First-principles data

Task: estimate the r2SCAN+rVV10 result for AgCs2P (Cmcm, No. 63).
Answer: effective mass of electrons along the crystallographic b axis 0.35 m0, me* along c 0.38 m0 and me* along a 0.53 m0

Q: What does r2SCAN+rVV10 give for GeSbP (Pm, No. 6)?
A: The effective mass of electrons along the crystallographic b axis is 0.22 m0, the me* (3° from [001]) is 0.28 m0 and the electron effective mass m* along a direction tilted 3° from the reciprocal axis a* is 2.6 m0.

Q: What does r2SCAN+U give for K2FeAs2O8 (P-3, No. 147)?
A: The ab-plane effective electron mass is 35 m0.

Q: What does r2SCAN+rVV10 give for NH4AgWS4 (I-4, No. 82)?
A: The ab-plane effective electron mass is 1.7 m0 and the me* along c is 2.5 m0.